First-principles data

## Al2 Ga1 Pt9 (P4/mmm)
r2SCAN results
aluminum 3p occupation number per atom: 2.1
band center ε_3p − E_F of occupied Al states: -5.04 eV

## Ce3 Ga1 Mn1 S7 (P63)
r2SCAN results
cerium 5d occupation number per atom: 1.7
cerium 4f occupation number per atom: 1.2
VBM-referenced center of mass of the occupied Ce 4f partial DOS: -0.27 eV
manganese 3d occupation number per atom: 5.3
VBM-referenced center of mass of the occupied Mn 3d partial DOS: -3.31 eV
gallium 4s occupation number per atom: 0.9

## cubic K2TeBr6
r2SCAN+rVV10 results
potassium 3p occupation number per atom: 6.0
VBM-referenced center of mass of the occupied K 3p partial DOS: -13.01 eV
tellurium 5s occupation number per atom: 2.0
VBM-referenced center of mass of the occupied Te 5s partial DOS: -10.89 eV
tellurium 5p occupation number per atom: 2.9
bromine 4p occupation number per atom: 5.4

## Ba3Zn4In2 (C2/m)
r2SCAN results
indium 5p occupation number per atom: 3.3
band center ε_5p − E_F of occupied In states: -1.63 eV